First-principles data

* intermediate species formed as TiI4 and N2H4 undergo gas-phase protonolysis to Ti(NH2NH)I3 and HI, singlet, whose only reacting bonds are the old H-N and the new Ti-N: ωB97X-D3(BJ) Ti-I bond length (bond that breaks during the reaction) 4.45 Å, MBO of the Ti–I bond that breaks in the reaction 0.04, H-N bond length (bond that breaks during the reaction) 1.07 Å, MBO of the H–N bond that breaks in the reaction 0.80, Ti-N bond distance (bond that forms during the reaction) 2.06 Å, MBO(Ti–N) for the bond formed during the reaction 1.27
* an intermediate of the gas-phase ligand exchange TiI4 + TiCl4 → TiClI3 + TiCl3I, singlet, with both the old and the new bonds: ωB97X-D3(BJ) Ti-I bond distance (bond that forms during the reaction) 2.70 Å, MBO(Ti–I) for the bond formed during the reaction 0.81
* transition state for the gas-phase silylation reaction TiI4 + SiHCl3 → Ti(SiCl3)I3 + HI, singlet path: ωB97X-D3(BJ) interatomic distance R(Ti-I) of the cleaving bond 2.82 Å, Mayer bond order of the scissile titanium–iodine bond 0.63, interatomic distance R(H-Si) of the cleaving bond 2.12 Å, Mayer bond order of the scissile hydrogen–silicon bond 0.06, bond-forming Ti···Si distance 2.62 Å, Ti–Si Mayer bond order (forming bond) 0.75
* the gas-phase silylation TiI4 + Si2Cl6 → Ti(SiCl3)I3 + SiCl3I: ωB97X-D3(BJ) length of the reacting Ti–I bond in the first reactant 2.49 Å, Ti–I Mayer bond order in the first reactant (reacting bond) 1.33, first reactant's Hirshfeld charge on titanium 0.17 e, r_Si–Si (reacting bond, reactant 2) 2.31 Å, Mayer bond order (MBO) of the second reactant's reacting Si–Si bond 0.90, Hirshfeld charge q(Si) at the reaction centre of the second reactant 0.24 e
* gaseous TiI3: PBE0-D3(BJ) Ti-I internuclear separation (center-ligand) 2.552 Å, IAO charge on the central Ti 0.97 e, Bader charge of the central Ti atom 1.57 e
* intermediate complex in the ligand exchange TiI4 + AlH(CH3)2 → TiHI3 + Al(CH3)2I in the gas phase, singlet, with both the old and the new bonds: ωB97X-D3(BJ) Ti-I bond length (bond that breaks during the reaction) 2.68 Å, MBO of the Ti–I bond that breaks in the reaction 0.87, Al-H bond length (bond that breaks during the reaction) 1.68 Å, MBO of the Al–H bond that breaks in the reaction 0.40, Ti-H bond distance (bond that forms during the reaction) 1.80 Å, MBO(Ti–H) for the bond formed during the reaction 0.51
* gas-phase formation of TiClI3 and SiH2ClI from TiI4 and SiH2Cl2 via ligand exchange: ωB97X-D3(BJ) length of the reacting Ti–I bond in the first reactant 2.49 Å, Ti–I Mayer bond order in the first reactant (reacting bond) 1.33, first reactant's Hirshfeld charge on titanium 0.17 e, length of the reacting Si–Cl bond in the second reactant 2.04 Å, Mayer bond order of the reacting Si-Cl bond in the second reactant 1.18, Hirshfeld charge on Si in the second reactant 0.35 e
* protolysis reaction TiI4(g) + CH3CH(CH3)OH(g) → Ti(CH3CH(CH3)O)I3(g) + HI(g): ωB97X-D3(BJ) length of the reacting Ti–I bond in the first reactant 2.49 Å, Ti–I Mayer bond order in the first reactant (reacting bond) 1.33, first reactant's Hirshfeld charge on titanium 0.17 e, length of the reacting H–O bond in the second reactant 0.96 Å, Mayer bond order of the reacting H-O bond in the second reactant 0.98
* reaction TiI4(g) + SiH2Cl2(g) → Ti(SiHCl2)I3(g) + HI(g): ωB97X-D3(BJ) length of the reacting Ti–I bond in the first reactant 2.49 Å, Ti–I Mayer bond order in the first reactant (reacting bond) 1.33, first reactant's Hirshfeld charge on titanium 0.17 e, length of the reacting H–Si bond in the second reactant 1.47 Å, Mayer bond order of the reacting H-Si bond in the second reactant 0.94
* product adduct of the vapor-phase abstraction step TiI4 + CH3 → TiI3 + CH3I, doublet: ωB97X-D3(BJ) Ti-I bond length (bond that breaks during the reaction) 2.70 Å, MBO of the Ti–I bond that breaks in the reaction 0.63, C-I bond distance (bond that forms during the reaction) 2.12 Å, MBO(C–I) for the bond formed during the reaction 1.02
* insertion reaction TiI4 + SiCl2 → Ti(SiCl2I)I3 in the gas phase: ωB97X-D3(BJ) (remark: a species has a lower, rearranged form) Ti···I separation in the product after cleavage of this bond 4.02 Å, Mayer bond index for the cleaved Ti-I bond in the product 0.07, length of the newly formed Ti–Si bond in the product 2.49 Å, Mayer bond order (MBO) of the newly formed Ti–Si bond in the product 0.89, length of the newly formed Si–I bond in the product 2.41 Å, Mayer bond order (MBO) of the newly formed Si–I bond in the product 1.18